Simulation summary

Compound & Space group & System & Functional & Remark & Result \\
\hline
4H-SiC & - & B_C-v_C associate, C(k) and C(k) sites, total magnetization 0 μ_B (q = +1) and 1 μ_B (q = 0) & HSE06 + one-dimensional multiphonon theory & such values missed their lab check badly, and real capture can be far faster & σp (direct multiphonon, 300 K, q = 0) 1.9e-20 cm²; σp (direct multiphonon, 150 K, q = 0) 4.5e-21 cm²; σp (direct multiphonon, 450 K, q = 0) 9.6e-20 cm²; direct multiphonon rate coefficient for hole capture at T = 300 K into the defect with initial charge q = 0 1.8e-13 cm³/s; thermal activation energy of σp near 300 K, hole capture by the defect in charge state 0 0.09 eV \\
α-quartz SiO2 & P3_221 & C_O-Cu_i associate, net spin moment: 1 μB for charge 0, 0 μB for charge -1, metastable defect configuration for charge -1 & HISS + one-dimensional multiphonon theory with HSE06 coupling & depends on where the coupling is taken; such values missed their lab check badly, and real capture can be far faster & direct nonradiative multiphonon electron capture cross section at T = 300 K, initial charge state 0 1.7e-19 cm² \\
diamond cubic Si & Fd-3m & Ge on Si's site next to Te on Si's site, net spin 1 μB at charge +1 and 0 μB at charge 0 & r²SCAN + one-dimensional multiphonon theory with HSE06 coupling & depends on the cell's size; from an extrapolated curve; other routes probably dominate; such values missed their lab check badly, and real capture can be far faster & direct nonradiative multiphonon electron capture cross section at T = 300 K, initial charge state +1 7e-15 cm² \\
monoclinic ZrO2 & P2_1/c & As_Zr, overall spin moment 0 μB when the defect charge is +1, 1 μB when it is 0 & DD-r²SCAN + one-dimensional multiphonon theory with HSE06 coupling & one charge is never the lowest (negative U); one vibration describes it poorly; the carrier changes its orbital on the way; the host also self-traps holes; depends on where the coupling is taken; such values missed their lab check badly, and real capture can be far faster & σp (direct multiphonon, 300 K, q = 0) 1e-18 cm² \\
tetragonal SrTiO3 & I4/mcm & substitutional vanadium on the Ti site, overall spin moment 0 μB when the defect charge is +1, 1 μB when it is 0 & r²SCAN + one-dimensional multiphonon theory with HSE06 coupling & the carrier changes its orbital on the way; depends on the cell's size; may include a distortion of the host itself; such values missed their lab check badly, and real capture can be far faster & σp (direct multiphonon, 300 K, q = 0) 3.4e-18 cm² \\
AlN & - & Be_Al-v_N associate, overall spin moment 0 μB when the defect charge is 0, 1 μB when it is -1 & r²SCAN + one-dimensional multiphonon theory with HSE06 coupling & such values missed their lab check badly, and real capture can be far faster & direct nonradiative multiphonon electron capture cross section at T = 300 K, initial charge state 0 2.6e-16 cm² \\
rutile TiO2 & P4_2/mnm & Mn_Ti, overall spin moment 3 μB when the defect charge is 0, 4 μB when it is -1 & DD-r²SCAN + one-dimensional multiphonon theory with HSE06 coupling & depends on the cell's size; the host also self-traps holes; other routes probably dominate; such values missed their lab check badly, and real capture can be far faster & σp (direct multiphonon, 300 K, q = -1) 1.6e-20 cm² \\
ordered Hf0.5Zr0.5O2 & Pc & Ag_Hf, overall spin moment 1 μB when the defect charge is 0, 0 μB when it is -1 & HISS + one-dimensional multiphonon theory with HSE06 coupling & the host also self-traps holes; from an extrapolated curve; near or past the s-wave limit, so it only shows fast capture; such values missed their lab check badly, and real capture can be far faster & σp (direct multiphonon, 300 K, q = -1) 8.5e-14 cm² \\
beta-Si3N4 & - & Ge_Si-Hf_Si associate, overall spin moment 0 μB when the defect charge is 0, 1 μB when it is -1 & DD-r²SCAN + one-dimensional multiphonon theory with HSE06 coupling & one charge is never the lowest (negative U); the pair isn't bound at some charges; such values missed their lab check badly, and real capture can be far faster & direct nonradiative multiphonon electron capture cross section at T = 300 K, initial charge state 0 7.8e-16 cm² \\
monoclinic Ga2O3 & - & S_O-v_Ga associate, Ga site with 4 O at avg. 1.84 Å and O site with 4 Ga at avg. 2.01 Å, spin moment 1 μB for charge +2 and 0 μB for charge +1, metastable state at charges +2 and +1 & r²SCAN + one-dimensional multiphonon theory with HSE06 coupling & it has rearranged away from the named sites; one charge is never the lowest (negative U); the same atoms are lower as another defect; the host also self-traps holes; the repulsion is overstated; such values missed their lab check badly, and real capture can be far faster & σp (direct multiphonon, 300 K, q = +1) 5.2e-21 cm² \\
α-BeO & - & H_i, overall spin moment 1 μB when the defect charge is 0, 0 μB when it is -1 & HSE06 + one-dimensional multiphonon theory & one charge is never the lowest (negative U); other routes probably dominate; such values missed their lab check badly, and real capture can be far faster & σp (direct multiphonon, 300 K, q = -1) 3e-18 cm²; σp (direct multiphonon, 150 K, q = -1) 5.1e-18 cm²; σp (direct multiphonon, 450 K, q = -1) 3.4e-18 cm²; direct multiphonon rate coefficient for hole capture at T = 300 K into the defect with initial charge q = -1 2.9e-11 cm³/s; thermal activation energy of σp near 300 K, hole capture by the defect in charge state -1 -0.01 eV \\
wurtzite GaN & P63mc & Be on Ga's site next to F on N's site, net spin 1 μB at charge 0 and 0 μB at charge -1 & DD-r²SCAN + one-dimensional multiphonon theory with HSE06 coupling & one charge is never the lowest (negative U); such values missed their lab check badly, and real capture can be far faster & direct nonradiative multiphonon electron capture cross section at T = 300 K, initial charge state 0 1e-13 cm² \\
hexagonal La2O3 & P-3m1 & substitutional vanadium on the La site, overall spin moment 0 μB when the defect charge is +2, 1 μB when it is +1 & r²SCAN + one-dimensional multiphonon theory with HSE06 coupling & the host also self-traps holes; such values missed their lab check badly, and real capture can be far faster & σp (direct multiphonon, 300 K, q = +1) 5.3e-19 cm² \\
diamond (C) & - & Cl_C, overall spin moment 3 μB when the defect charge is 0, 2 μB when it is -1 & r²SCAN + one-dimensional multiphonon theory with HSE06 coupling & the spin is unsure; from an extrapolated curve; such values missed their lab check badly, and real capture can be far faster & direct nonradiative multiphonon electron capture cross section at T = 300 K, initial charge state 0 6.5e-17 cm² \\
MgO & Fm-3m & C on O's site, net spin 3 μB at charge +1 and 2 μB at charge 0 & HISS + one-dimensional multiphonon theory with HSE06 coupling & the carrier changes its orbital on the way; such values missed their lab check badly, and real capture can be far faster & σp (direct multiphonon, 300 K, q = 0) 1.6e-20 cm² \\
bixbyite In2O3 & Ia-3 & Ti on In's site next to a vacancy of In, on the In site with 6 O neighbours at a mean 2.18 Å and the In site with 6 O neighbours at a mean 2.19 Å, net spin 1 μB at charge -1 and 0 μB at charge -2, in a metastable form at charge -1 & HISS + one-dimensional multiphonon theory with HSE06 coupling & one charge is never the lowest (negative U); the host also self-traps holes; from an extrapolated curve; near or past the s-wave limit, so it only shows fast capture; such values missed their lab check badly, and real capture can be far faster & σp (direct multiphonon, 300 K, q = -2) 1.2e-14 cm² \\